Calculated properties

[PET-MAD-S 1.6 (machine-learned potential)] Ag3BiIn2O6 [No. 12], tin on the indium site (Sn_In), 1 of 6 replaced: substitution energy E_sub = 0.07 eV
[DFT-PBEsol] PbSSeSn [No. 160], bismuth on the tin site (Bi_Sn), 1 of 7 replaced: substitution energy E_sub = 0.64 eV
[SevenNet-0 (machine-learned potential)] HgK4P2 [No. 166], strontium on the potassium site (Sr_K) (10-fold site), 1 of 16 replaced: substitution energy E_sub = -0.79 eV
[WC] SiC [Cm], B substituting for Si (site 3 of 4), 1 in 16 (remark: doubtful: it includes the strain energy of another functional's geometry): substitution energy E_sub = 1.62 eV
[DFT-r2SCAN] InLi5Tl [No. 160], tin on the thallium site (Sn_Tl), 1 of 4 replaced (remark: doubtful: it includes the strain energy of another functional's geometry): substitution energy E_sub = -0.62 eV
[PET-OMat-S (machine-learned potential)] Al4CoNi3 [No. 229], silicon on the aluminum site (Si_Al), 1 of 16 replaced: substitution energy E_sub = 0.29 eV
[PBEsol+D3(BJ)] cristobalite-type GeO2 [No. 92], boron on the germanium site (B_Ge), 1 of 8 replaced: substitution energy E_sub = -0.19 eV
[PET-OMAD-S (machine-learned potential)] AgBi2CoY2 [No. 160], lanthanum on the yttrium site (La_Y) (next to 1 Co), 1 of 8 replaced: substitution energy E_sub = -0.08 eV
[PBE+D3(BJ)] SnSiC2 [P3m1], Sb substituting for Sn (site 1 of 2), 1 in 8: substitution energy E_sub = 1.73 eV
[DFT-PBEsol] CdInSc6 [No. 187], zinc on the indium site (Zn_In), 1 of 6 replaced: substitution energy E_sub = 0.83 eV
[DFT (LDA)] MoO9Re2 [No. 65], phosphorus on the oxygen site (P_O) (site 4 of 4), 1 of 18 replaced (remark: doubtful: it includes the strain energy of another functional's geometry): substitution energy E_sub = 7.45 eV
[optB88-vdW] 2H-S2Ta [No. 194], bismuth on the sulfur site (Bi_S), 1 of 16 replaced (remark: doubtful: it includes the strain energy of another functional's geometry): substitution energy E_sub = 2.80 eV
[DFT-PBE] Ge2SeSnTe2 [No. 156], sulfur on the tellurium site (S_Te) (3-fold site), 1 of 8 replaced: substitution energy E_sub = -0.12 eV
[DFT-r2SCAN] ordered WAl0.5Ga0.5B [No. 5], germanium on the aluminum site (Ge_Al), 1 of 5 replaced: substitution energy E_sub = 1.36 eV
[DFT (LDA)] ordered Ti0.5Zr0.5S1.5Se0.5 [No. 156], vanadium on the zirconium site, 1 of 4 replaced (remark: doubtful: it includes the strain energy of another functional's geometry): substitution energy E_sub = 2.29 eV
[SevenNet-0 (machine-learned potential)] IrPtSi2 [No. 11], arsenic on the silicon site (As_Si) (6-fold site), 1 of 16 replaced: substitution energy E_sub = 0.95 eV
[MACE-MPA-0 (machine-learned potential)] CuHf2Si4Zn [No. 115], aluminum on the zinc site (Al_Zn), 1 of 4 replaced: substitution energy E_sub = -0.23 eV
[WC] Ge2MoSi4W2 [No. 8], antimony on the germanium site (Sb_Ge) (next to 1 Mo, 5 Si and 4 W), 1 of 6 replaced (remark: doubtful: it includes the strain energy of another functional's geometry): substitution energy E_sub = 1.77 eV
[SevenNet-l3i5+D3(BJ) (machine-learned potential)] O5Ta2 [No. 12], nitrogen on the oxygen site (N_O) (site 2 of 3), 1 of 20 replaced: substitution energy E_sub = 4.53 eV
[PET-OMat-S (machine-learned potential)] HfZr2TiO8 [Pm], Si substituting for Ti, 1 in 4: substitution energy E_sub = 1.53 eV
[DFT-PBEsol] CHf2N2Nb [No. 156], molybdenum on the hafnium site (Mo_Hf) (next to 6 N), 1 of 8 replaced: substitution energy E_sub = 3.13 eV
[PET-OMAD-S (machine-learned potential)] Co6TaTi [No. 123], hafnium on the tantalum site (Hf_Ta), 1 of 4 replaced: substitution energy E_sub = 0.25 eV
[SevenNet-0+D3(BJ) (machine-learned potential)] Bi3SbSeTe5 [No. 1], tin on the bismuth site (Sn_Bi) (next to 1 Se and 5 Te), 1 of 9 replaced: substitution energy E_sub = -0.15 eV
[SevenNet-l3i5 (machine-learned potential)] ordered Cd0.5Zn0.5As2 [No. 22], phosphorus on the arsenic site (P_As), 1 of 16 replaced: substitution energy E_sub = -0.02 eV
[SevenNet-l3i5+D3(BJ) (machine-learned potential)] C6Si5Sn [No. 8], antimony on the tin site (Sb_Sn), 1 of 4 replaced: substitution energy E_sub = 0.24 eV
[vdW-DF] PbCdI4 [R-3m], In substituting for Pb, 1 in 4 (remark: doubtful: it includes the strain energy of another functional's geometry): substitution energy E_sub = 0.83 eV
[DFT-PBEsol] eta-MgZn2 [P63/mmc], Cd substituting for Mg, 1 in 12: substitution energy E_sub = 0.47 eV
[DFT-PBE] Al2NiRu [No. 123], iridium on the ruthenium site (Ir_Ru), 1 of 8 replaced: substitution energy E_sub = -0.67 eV
[MACE-MPA-0 (machine-learned potential)] C3Hf4N [No. 123], boron on the nitrogen site (B_N), +1.6% biaxial strain in the (001) plane, 1/4 doping: substitution energy E_sub = 3.42 eV
[DFT-PBE] B2 HgLa, sodium on the lanthanum site (Na_La), 1 of 16 replaced: substitution energy E_sub = 0.40 eV
[DFT-PBEsol] O2Th [No. 139], chlorine on the oxygen site (Cl_O), -2% biaxial strain in the (001) plane, 1/16 doping: substitution energy E_sub = 7.09 eV
[DFT-PBEsol] ordered W0.5Mo0.5S2 [No. 187], indium on the tungsten site (In_W), 1 of 4 replaced (remark: doubtful: it includes the strain energy of another functional's geometry): substitution energy E_sub = 5.60 eV